Compound	Case	Theory	Remark	Result
HfO2 on In2O3 (both amorphous)	added Al atom (bonded to 4 O at 1.75 to 1.82 Å; 3.3 Å into the amorphous In2O3 from the interface) at Al on In's site with added H (charge +3; 4.1 Å into the amorphous In2O3 from the interface) in a stack	r2SCAN ΔSCF on HSE06 geometries	atoms' shifts narrowly missed their lab check; one small model of the interface; includes a wider rearrangement of the stack	Al 2p core-electron binding energy (CEBE) relative to E_v of amorphous In2O3, after one-point calibration to experiment 71.96 eV
HfO2 on InGaZn4O7 (both amorphous)	added Al atom (bonded to 4 O at 1.74 to 1.82 Å; 2.3 Å into the amorphous InGaZn4O7 from the interface) at Al on Zn's site with added H (charge +2; 3.6 Å into the amorphous InGaZn4O7 from the interface) in a stack	r2SCAN ΔSCF on HSE06 geometries	atoms' shifts narrowly missed their lab check; one small model of the interface	Al 2p core-electron binding energy (CEBE) relative to E_v of amorphous InGaZn4O7, after one-point calibration to experiment 72.75 eV
orthorhombic Hf0.5Zr0.5O2 film between (001)-oriented tungsten electrodes, with 6.0 extra oxygen atoms per square nanometer	added Al atom (bonded to 3 O at 1.82 to 1.88 Å and 2 W at 2.69 to 2.92 Å; 0.6 Å outside the electrode's outer plane that the polarization points towards) at Al on W's site (0.6 Å outside the electrode's outer plane that the polarization points towards) in a stack	LAK ΔSCF on r2SCAN geometries	atoms' shifts narrowly missed their lab check; one small model of the interface; the stack has a lower, rebuilt form; the oxide's binding energies are probably too high	Al 2p core-electron binding energy (CEBE) from the Fermi level, with one-line calibration to experiment 73.78 eV
amorphous Al2O3 between TiN(001) electrodes with 5.2 more O per nm²	Al atom (bonded to 4 O at 1.70 to 1.79 Å; bonded to the added O; 2.8 Å into the amorphous Al2O3 from the electrode's outer plane) at interstitial O (1.7 Å into the amorphous Al2O3 from the electrode's outer plane) in a stack	LAK ΔSCF on r2SCAN geometries	atoms' shifts narrowly missed their lab check; one small model of the interface; the stack has a lower, rebuilt form; includes a wider rearrangement of the stack; atoms move off their sites; the oxide's binding energies are probably too high	Al 2p core-electron binding energy (CEBE) from the Fermi level, with one-line calibration to experiment 73.39 eV